α-Al2O3(0001), initially bare, with O replaced by 2 F at 0.7 per nm², recoil ejection of F from the surface, PKA: F with 3 F–Al bonds to the surface, depth from topmost atom: 2.33 Å, E_PKA = 14.97 eV, direction: outward normal, cell: 1.37 nm², temperature: 0 K, one trajectory; r²SCAN molecular dynamics; kinetic energy of the F along the normal (at 43.19 fs) 2.86 eV; kinetic energy of the F along the normal (at 52.34 fs) 2.45 eV
Mo(110), with half a layer of O in threefold hollows (2×1), then modified (added F: 3.6 per nm²), recoil ejection of F from the surface, kick along the outward normal to the F atom, which has 3 F-Mo bonds to the surface and is outermost, 1.12 nm² cell at 0 K, one trajectory after a recoil of 5.296 eV; r²SCAN molecular dynamics; kinetic energy of the F along the normal (at 7.57 fs) 4.36 eV; kinetic energy of the F along the normal (at 16.35 fs) 2.93 eV; kinetic energy of the F along the normal (at 25.29 fs) 1.96 eV; kinetic energy of the F along the normal (at 38.72 fs) 1.23 eV; kinetic energy of the F along the normal (at 54.82 fs) 0.95 eV